DFT results

Formula & Symmetry & Method & Surface energy σ [J/m2] \\
\hline
GeIn₂Li₂Se₆(110) surface & #9 & r²SCAN+rVV10 & 0.38 \\
Fe₅Lu₃O₁₂ garnet(110) surface & - & r²SCAN+U & 1.95 \\